DFT results

Formula & Space group & System & Functional & Remark & Lowest principal component of the activation elastic dipole tensor, transition state minus the orientation average of the ground state (positive if the crystal expands) [eV] & Second-largest eigenvalue of the migration dipole tensor P$_{sad}$ − ⟨P$_{gs}$⟩, ground state averaged over its orientations, positive sign for dilation [eV] & Maximum eigenvalue of the elastic dipole difference P$_{saddle}$ − ⟨P$_{gs}$⟩, with ⟨ ⟩ the average over orientations (positive = expansive) [eV] \\
\hline
wurtzite BeO & - & V$_\text{Be}$-mediated Ga$_\text{Be}$ diffusion, path: the lowest for long-range travel within one plane, charge -1 & r2SCAN & a rival form or path lies close; not checked against measurements & -1.4 & 0.6 & 11.8 \\
cubic Sc$_{2}$O$_{3}$ & - & Ga hopping between interstitial positions, path: the lowest for long-range travel, charge +3 & r2SCAN & not checked against measurements & -1.2 & 10.0 & 13.2 \\
bcc Ta & - & He hopping between interstitial positions, path: the lowest for long-range travel & RPBE & the same calculation in PBEsol missed its lab check & -0.1 & 0.2 & 1.1 \\
Si2N2O & Cmc21 & Sb migration by the interstitial mechanism, path: the lowest for long-range travel along one line, charge -1 & HSE06 & a rival form or path lies close; not checked against measurements & -3.1 & 4.0 & 18.1 \\